crystal	space group	theory	remark	formation enthalpy [eV/atom]	expt.
ordered GaTe0.5Se0.5	P-6m2	PBEsol+D3	-	-0.43	-
Ni2MnSb	P42/mmc	LDA	not the ground state	0.14	-
MoHfSi2	Pmm2	PBE	doubtful: it includes the strain energy of another functional's geometry	-0.33	-
MgSnO3 (magnesium metastannate)	R32	PBEsol	-	-2.19	-
Bi2O3 (bismuth trioxide)	P-421c	MACE-MPA-0 (machine-learned potential)	-	-1.36	Bi2O3 (monoclinic, P21/c): formation enthalpy = -1.19 eV/atom (298 K)
Sn2ZrBa3O9	Cmmm	MACE-MPA-0+D3(BJ) (machine-learned potential)	-	-2.80	-
GaInSTe	Fmmm	optB88-vdW	-	-0.41	-
NbSi3C2Ge2	P3m1	MACE-MPA-0 (machine-learned potential)	-	0.06	-